Compound  System  Theory  Remark  Result
gas-phase negative ion formation via e⁻ + CrO2I2 → CrO2I⁻ + I  -  CCSD(T)//ωB97X-D3(BJ)  not checked against measurements; some of this molecule's thresholds have a large triples correction  Eth (thermochemical, 0 K) -1.34 eV
aqueous reaction B(NH2)2(NHB(OH)2) + H3PO4 → B(NH2)3 + P(O)(OH)2(OB(OH)2)  undissociated molecules at 1 mol/L in pure water, no explicit solvent  PBE0-D3(BJ)/SMD//B3LYP-D4  checked against only a few measurements  Gibbs free energy change for the reaction at 25 °C -16.7 kJ/mol
non-crystalline In–Ga–Zn oxide with [In]:[Ga]:[Zn] = 4:1:1  O atom (neighbours In at 2.06 Å (which has 5 O), In at 2.07 Å (6 O), In at 2.13 Å (6 O)), defect-free, quenched sample 1, 1 eV broadening, energy scale calibrated to ZnO's measured peak  LAK with a full core hole on r²SCAN geometries  such values missed their lab check; a learned potential made the glass  O K-edge absorption onset at a cross section of 0.25 Mb 531.31 eV; center of gravity of the O K-edge absorption from 528 to 548 eV 538.24 eV; 1st peak energy in O K-XANES (of 3 peaks) 533.4 eV; photon energy of O K-edge absorption peak 2 of 3 538.0 eV; energy of the 3rd of 3 absorption maxima at the oxygen K edge 540.7 eV
reaction of aqueous HF with Ge(GeH3)2(SiH3)-H (a cluster model of SiGe) that breaks the Ge-H bond  3 further explicit waters, etchant at 1 mol/L, direct path with no adduct  ωB97M-V/SMD//B3LYP-D4  this method missed its lab check; ωB97M-V's barriers for Ge and SiGe are far above those from measured etch rates  ΔG‡ at 25 °C (maximum rise in G from the reactants or any prior minimum) 147.4 kJ/mol; base-10 logarithm of the per-bond Eyring rate in s⁻¹ at 25 °C and an etchant concentration of 1 mol L⁻¹ -13.0; per-bond log_10(k_TST/L mol⁻¹ s⁻¹) at 25 °C in the dilute limit -13.0